DFT results

WNbS2Se2 [P-6m2, No. 187], neutral S vacancy (V_S), 24 atoms/cell
functional: GFN1-xTB (tight binding)
remark: doubtful: it relaxed to a cell whose proportions differ from the given one's by over 8%
DOS near EF (about ±0.4 eV): 0.507 states/eV per atom